First-principles data

YRhSi (Pnma, No. 62), relaxed using the r2SCAN functional, b the shortest axis and c the longest by r2SCAN -> ρ₀λ product along a (constant mean free path approximation) 29.3 ×10⁻¹⁶ Ω m², ρλ along the b axis at constant λ 15.5 ×10⁻¹⁶ Ω m², ρ₀λ product along c (constant mean free path approximation) 27.1 ×10⁻¹⁶ Ω m², ρ0λ from the directionally averaged conductivity in the constant-mean-free-path approximation 22.2 ×10⁻¹⁶ Ω m²
TiRuSi (Ima2), r2SCAN structure, axes c < a < b by HSE06 -> ρ₀λ product along a (constant mean free path approximation) 23.5 ×10⁻¹⁶ Ω m², ρλ along the b axis at constant λ 80.5 ×10⁻¹⁶ Ω m², ρ₀λ product along c (constant mean free path approximation) 57.9 ×10⁻¹⁶ Ω m², ρ0λ from the directionally averaged conductivity in the constant-mean-free-path approximation 41.5 ×10⁻¹⁶ Ω m²
Pt2Sn3 (P63/mmc, No. 194), relaxed using the r2SCAN functional by HSE06 -> ρ₀λ product along a (constant mean free path approximation) 11.9 ×10⁻¹⁶ Ω m², ρ₀λ product along c (constant mean free path approximation) 29.5 ×10⁻¹⁶ Ω m², ρ0λ from the directionally averaged conductivity in the constant-mean-free-path approximation 14.9 ×10⁻¹⁶ Ω m²
phi-AgIn2 (I4/mcm), r2SCAN structure by HSE06 -> ρ₀λ product along a (constant mean free path approximation) 9.44 ×10⁻¹⁶ Ω m², ρ₀λ product along c (constant mean free path approximation) 9.46 ×10⁻¹⁶ Ω m², ρ0λ from the directionally averaged conductivity in the constant-mean-free-path approximation 9.44 ×10⁻¹⁶ Ω m²
C54 titanium disilicide (Fddd, No. 70), a shortest, b intermediate, c longest by TASK (remark: not checked against measurements) -> ρ₀λ product along a (constant mean free path approximation) 10.8 ×10⁻¹⁶ Ω m², ρλ along the b axis at constant λ 12.0 ×10⁻¹⁶ Ω m², ρ₀λ product along c (constant mean free path approximation) 14.0 ×10⁻¹⁶ Ω m², ρλ averaged over directions at constant λ 12.2 ×10⁻¹⁶ Ω m²
Pd5HgAs (P4/mmm, No. 123), relaxed using the r2SCAN functional by HSE06 -> ρ₀λ product along a (constant mean free path approximation) 14.8 ×10⁻¹⁶ Ω m², ρ₀λ product along c (constant mean free path approximation) 13.5 ×10⁻¹⁶ Ω m², ρ0λ from the directionally averaged conductivity in the constant-mean-free-path approximation 14.3 ×10⁻¹⁶ Ω m²
LiIrSn4 (I4/mcm, No. 140), relaxed using the r2SCAN functional by HSE06 -> ρ₀λ product along a (constant mean free path approximation) 71.0 ×10⁻¹⁶ Ω m², ρ₀λ product along c (constant mean free path approximation) 21.2 ×10⁻¹⁶ Ω m², ρ0λ from the directionally averaged conductivity in the constant-mean-free-path approximation 39.9 ×10⁻¹⁶ Ω m²
rock-salt SnP (Fm-3m) by LAK (remark: not checked against measurements) -> resistivity–mean free path product, constant-λ approximation 9.39 ×10⁻¹⁶ Ω m²